Simulation summary

Task: estimate the HISS result for Pd2PtCu2 (#6).
Answer: excess enthalpy over a mechanical mixture of R-3m Pt3Cu2 and R-3m Pd3Cu2 3.495 meV atom⁻¹